Calculated properties

[HSE06] hexagonal GaInO3 (space group P6_3/mmc), Y(In), 1 out of 6: substitution energy = -5.0 eV
[PBEsol] PbIn2HgCl4 (space group C2/m): electron effective mass = 0.35 mₑ
[r2SCAN] InTi2N (space group R3m), O(N), 1 out of 7: cell length a = 3.052 Å, c lattice constant = 21.25 Å, doped-site bond distance d_avg, averaged over the 6 nearest neighbours = 2.124 Å, relative change in volume per atom = -0.176 %
[LDA] Nb2CSSe (space group P3m1), 2D form, 2-layer-thick film (remark: doubtful): work function Φ = 5.3 eV
[r2SCAN] VYOSe2 (space group C2/m), Ca(Y), 1 out of 6: mean density of states in a window of roughly ±0.4 eV centred on EF = 0.361 states/eV per atom, spin polarisation in the vicinity of the Fermi level = 87.12 %, net spin magnetisation per cell = 11.42 Bohr magnetons, maximum spin magnetic moment on a single atom = 1.879 Bohr magnetons
[HSE06] Al3B2As5 (space group R3m): theoretical lowest direct band-gap energy E_dir = 1.198 eV
[SCAN+rVV10] AuCaAs (space group P6_3mc), neutral As(Au), 24-atom supercell, referenced to the pure elements (remark: doubtful): energy of formation = 1.8 eV
[PBEsol] WTa8 (space group I4/mmm), neutral H(i), 27-site supercell: mean density of states in a window of roughly ±0.4 eV centred on EF = 1.092 states/eV per atom
[PET-OMAD-S (machine-learned potential)] ordered WSi0.5Ge1.5 (space group Amm2): volume = 15 A^3/atom
[N12] Ti2PbSrO6 (space group P-1), neutral V(Ti) (site 1 of 2), 40-site supercell (remark: doubtful: the moment doesn't fit the electron count, so bands are partly filled on this k-mesh): theoretical largest spacing between adjacent energy levels near the Fermi level = 0.908 eV, theoretical energy gap between occupied and unoccupied states = 0.000 eV [experiment: Pb0.5Sr0.5TiO3 (alloy): optical gap 3.55 eV (film)]
[r2SCAN] CrMo5C6 (space group Imm2): mean density of states in a window of roughly ±0.4 eV centred on EF = 0.244 states/eV per atom
[r2SCAN] NbTe4 (space group P4/mcc), (100) slab, 19.5 Å thin film: surface energy γ = 0.1 J m⁻²